First-principles data

r²SCAN with half a core hole predicts that an O atom (neighbours Ga at 1.93 Å (which has 4 O), Zn at 2.01 Å (5 O), Zn at 2.06 Å (4 O), In at 2.23 Å (6 O); 3.59 Å from the defect) at an O vacancy (charge +2; the missing O was bonded to 1 In and 3 Zn; nearest metals Zn at 2.0 Å, In at 2.2 Å, Zn at 2.4 Å, Zn at 2.7 Å and Zn at 3.3 Å) in InGaZnO₄ in the amorphous phase (1 eV broadening, energy scale calibrated to ZnO's measured peak) (remark: not checked against measurements; a learned potential made the glass; includes a lasting rearrangement of the glass) has a σ_peak (O K-edge absorption, 1st of 4 peaks) of 1.32 Mb, an O K-edge XANES peak height (absolute cross section, 2nd of 4 peaks) of 0.89 Mb, an O K-edge absorption cross section at the 3rd of 4 peaks of 0.78 Mb and a σ_peak (O K-edge, peak 4 of 4) of 0.53 Mb.